Calculated properties

[PBE] monoclinic AgPd2FeO4 in C2/m, biaxially strained by -3% in the (001) plane, cell otherwise fixed: electronic density of states near the Fermi level (within about 0.2 eV) = 0.580 states/eV per atom, spin polarisation near the Fermi level = -18.43 %, largest local magnetic moment (spin contribution) = 1.649 Bohr magnetons